Computed values

formula & space group & functional & result \\
\hline
Li3Ba2US6 & No. 12 & r2SCAN+rVV10 & ΔH$_f$ -1.84 eV atom⁻¹ \\
RbV$_2$Br$_8$ & P-1, triclinic & r2SCAN+U+rVV10 & mean Bader charge on rubidium atoms 0.87 e; mean Bader charge on vanadium atoms 1.63 e; mean Bader charge on bromine atoms -0.52 e \\